| crystal | space group | system | functional | lattice constant a [Å] | lattice constant c [Å] | density [g/cm³] | mean distance to the nearest neighbour [Å] | shortest distance from Co to its first shell of neighbours [Å] | longest distance from Co to its first shell of neighbours [Å] |
|---|---|---|---|---|---|---|---|---|---|
| Ru3Ir2Co | P-3m1 | +1.5% uniaxial strain along [0001] | PBEsol | 2.654 | 13.09 | 15.52 | 2.619 | 2.585 | 2.654 |